Simulation summary

## LuNbO4 (P2/c)
r2SCAN results
volume: 12 Å³/atom

## KBi3O4I2 (Cm)
DD-RSH-CAM with spin-orbit coupling results
computed excess of the least direct gap over the band gap by DD-RSH-CAM: 0.05 eV